PBEsol run on CsRbSeF6 (space group P3m1) finished: formation energy = -2.30 eV per atom